Q: What does r²SCAN+rVV10 give for KZn(CO3)F in P-6c2?
A: The net magnetization is 0.0 μ_B/atom.

Task: estimate the r²SCAN+rVV10 result for calcium copper hafnium sulfide (Ca2Cu2HfS5) in C2/m, No. 12.
Answer: calculated band-gap energy 0.3 eV

Task: estimate the r2SCAN result for Cs2GeTe3O12 in R-3m.
Answer: compression modulus 137 GPa

Task: estimate the HSE06 result for wolframite-type InVO4 in P2/c.
Answer: calculated minimum direct band gap 3.05 eV

When LuVO4 (I41/amd) is measured, the band gap is 3.8 eV (single crystal).
Q: What does HSE06 give for scheelite-type lutetium orthovanadate?
A: The calculated band-gap energy is 4.2 eV.

Q: What does HSE06 give for Cu2 Hg1 S2 Si1 Te2 in C2, No. 5?
A: The average volume per atom is 24 Å3/atom.

Q: What does r²SCAN+rVV10 give for the Sc-Mg-In compound Sc4MgIn3 in I4/mmm, No. 139?
A: The average volume per atom is 22 Å3/atom.

Task: estimate the ensemble Monte Carlo (on r²SCAN's valleys corrected by HSE06) result for AgZn2InTe4 in I-42m.
Answer: drop in electron drift velocity from its peak to its value at twice the peak field 30 %, peak electron drift velocity 1.37 10⁷ cm/s, electric field to reach 90% of the maximum electron drift velocity 7.3 kV/cm, Monte Carlo electron mobility along the field 1900 cm²/(V s), electric field at peak electron drift velocity 9.8 kV/cm and average energy per electron in an electric field of 100 kV/cm 0.686 eV

In experiments on Fe3S (I-4), the bulk modulus is 170 GPa (tetragonal, Cr3P type, 300 K, isothermal, fitted with K' = 2.6, X-ray diffraction compression).
Q: What does r2SCAN give for iron sulfide (Fe3S) in I-4, No. 82?
A: The compression modulus is 138 GPa.

Task: estimate the r2SCAN result for Sr4Ga3Ge in Amm2.
Answer: max. atomic moment 0.10 μB, net magnetization 0.00 T, spin polarization ratio at the Fermi energy (absolute value) 0.00 % and energy of the lowest non-ferromagnetic order relative to the ferromagnetic state -21 meV per magnetic atom

Q: What does PBEsol give for the (107) surface of SrSc2O2 in I4/mmm?
A: The specific surface energy is 0.8 J/m^2.

Q: What does r2SCAN give for Cd5 S1 Se4 in P3m1, No. 156?
A: The ρ is 5.38 g/cm³, the decomposition energy (negative if stable) is 5 meV per atom and the energy of cohesion is 2.61 eV atom⁻¹.

Task: estimate the r2SCAN result for Ge1 La2 S1 in I41/amd, No. 141.
Answer: thermal-conductivity-weighted median phonon mean free path at 300 K from r2SCAN BTE calculations 58.6 nm and four-phonon contribution to the total scattering rate of heat-carrying phonons at 300 K (BTE, r2SCAN) 5.8 %

Task: estimate the r2SCAN result for Li11ZrSb5 in Cm.
Answer: ΔE_f -0.7 eV atom⁻¹

Q: What does HSE06 give for mercury ferrite (HgFe2O4) in Fd-3m, No. 227 (temperature: 300)?
A: The HSE06-BTE ratio of four-phonon to total scattering for heat-conducting modes at T = 300 K is 11.6 % and the MFP below which phonons contribute 50% of κ_lat at 300 K (HSE06, BTE) is 16.6 nm.

Task: estimate the r2SCAN result for Hf1 La1 O6 Sb1 in P312, No. 149.
Answer: clamped-ion dielectric permittivity ε(∞) 3.81, lowest zone-center optical phonon frequency 98 cm-1, ω_max(Γ) with LO–TO splitting 683 cm-1, mean wavenumber of the polar vibrational modes 158 cm-1 and smallest eigenvalue of the total (electronic + ionic) static dielectric tensor 15.6

Q: What does HSE06 give for Mg3TeO6 in R-3?
A: The calculated minimum direct band gap is 5.40 eV and the calculated band gap with SOC is 5.16 eV.

Q: What does r2SCAN give for the (010) surface of TiAlGe in Cmcm?
A: The specific surface energy is 1.1 J/m^2.

Q: What does r2SCAN give for calcium dysprosium scandium selenide (CaDyScSe4) in P2/m, No. 10?
A: The ΔE_f is -2.1 eV atom⁻¹.

Task: estimate the G0W0@r²SCAN result for Cl1 Sb1 Sr2 in R-3m, No. 166.
Answer: calculated G0W0 band gap used for the scissor correction of the spectrum 2.01 eV and calculated G₀W₀ gap 2.01 eV

Task: estimate the r²SCAN+rVV10 result for Ag2 Ge1 Hg1 Te4 in I-42m, No. 121 (temperature: 300) (remark: without scattering by electrons).
Answer: lattice thermal conductivity along the most conductive direction at 300 K (BTE, r2SCAN) 0.54 W/(m·K), isotopically pure average lattice thermal conductivity at 300 K (r2SCAN, BTE) 0.54 W/(m·K), lattice thermal conductivity along the a axis at 300 K from the Boltzmann transport equation with r2SCAN 0.54 W/(m·K), lattice thermal conductivity along the b axis at 300 K (BTE, r2SCAN) 0.54 W/(m·K) and κ_ph ∥ c (300 K, BTE, r2SCAN) 0.51 W/(m·K)

Q: What does G0W0 with the Bethe-Salpeter equation (from r²SCAN) give for cristobalite-like boron phosphate (remark: estimated for the indirect exciton, with the direct one at 10.37 eV)?
A: The calculated optical band gap (G0W0-BSE) is 10.02 eV.

Experiment gives Al0.25Ga0.75N (alloy, amorphous) an optical gap of 4.1 eV (film, from transmission cutoff near 300 nm, UV-visible transmission).
Task: estimate the HSE06 result for gallium aluminum nitride (Ga3AlN4) in Cm, No. 8.
Answer: calculated band-gap energy 3.7 eV

Task: estimate the r2SCAN result for the (021) surface plane of praseodymium nickel germanide (Pr2Ni3Ge5) in Ibam, No. 72 (nonmagnetic calculation).
Answer: work function 4.0 eV